W₄Mo₃ (I4/mmm), -1% uniaxial strain parallel to [110] by PET-MAD-S 1.6 (machine-learned potential) → E(ε) − E(0) 1.435 meV/atom, uniaxial stress (tension positive) -2.835 GPa
Na₃TeF (Pm3̄m), +0.5% (001) biaxial strain by PET-MAD-S 1.6+D3(BJ) (machine-learned potential) → E(ε) − E(0) 0.267 meV/atom, average of the two in-plane principal stresses (tension taken as positive) 0.461 GPa
Fe₃Co₄Pd (Pm), +1.5% (001) biaxial strain by PET-OMat-S (machine-learned potential) → E(ε) − E(0) 2.000 meV/atom, average of the two in-plane principal stresses (tension taken as positive) 1.784 GPa
K₂NaTa₃O₉ (P3̄m1), (0001) plane strained biaxially by -2.4%, remaining dimensions unchanged by DFT (r2SCAN) → E(ε) − E(0) 24.28 meV/atom, average of the two in-plane principal stresses (tension taken as positive) -13.10 GPa
ilmenite ZnSnO₃, -3% uniaxial strain parallel to [0001] by CHGNet 0.3.0 (machine-learned potential) → E(ε) − E(0) 3.235 meV/atom, uniaxial stress (tension positive) -2.903 GPa
α-Bi2O3 (P21/c), +3% biaxial strain in the (001) plane by SevenNet-l3i5 (machine-learned potential) → E(ε) − E(0) 7.296 meV/atom, average of the two in-plane principal stresses (tension taken as positive) 2.054 GPa
MgHgPb2As4 (I-4), -0.5% biaxial strain in the (001) plane by TM → E(ε) − E(0) 0.234 meV/atom, average of the two in-plane principal stresses (tension taken as positive) -0.251 GPa
BaVNiP2 (I-4m2), +1% biaxial strain in the (001) plane by DFT (PBEsol) → E(ε) − E(0) 1.641 meV/atom, average of the two in-plane principal stresses (tension taken as positive) 1.521 GPa
IrRhSi2 (P21/m), +1% biaxial strain in the (010) plane by DFT (PBEsol) → E(ε) − E(0) 2.605 meV/atom, average of the two in-plane principal stresses (tension taken as positive) 3.142 GPa
Pt₈SeS₇ (P1), under uniaxial strain of +1.6% in the [010] direction, other dimensions fixed by CHGNet 0.3.0 (machine-learned potential) → E(ε) − E(0) 1.643 meV/atom, uniaxial stress (tension positive) 1.859 GPa
HfTi₃Si₂C₆ (P3m1), +2.4% uniaxial strain parallel to [112̄0] by DFT (PBEsol) → E(ε) − E(0) 4.376 meV/atom, uniaxial stress (tension positive) 4.810 GPa
LaRu₄Sb₁₂ (Im3̄), under uniaxial strain of +1.5% in the [001] direction, other dimensions fixed by PET-OMAD-S (machine-learned potential) → E(ε) − E(0) 2.858 meV/atom, uniaxial stress (tension positive) 2.563 GPa